bare Ru(0001) versus amorphous Ta2O5 with 4.7 OH per nm², initial uptake of bis(acetylacetonato)dicarbonylruthenium with no inhibitor, precursor at 10 Pa
functional: transition-state theory on r2SCAN+rVV10 (no better than guessing on published processes)
remark: this method missed its lab check on sticking probabilities; first steps on ideal surfaces, not a film's selectivity; one patch of a glass that a learned potential made; the limits are for a further step that takes 1 s or no time; the slab has a lower form; this approach missed its lab check on selectivity; uptake on Ru(0001) may be too high; uptake on Ta2O5 may be too low
lower limit of log10 of the uptake rate on Ru(0001) over that on Ta2O5 (150 °C): 0.0
upper limit of log10 of the uptake rate on Ru(0001) over that on Ta2O5 (150 °C): 5.0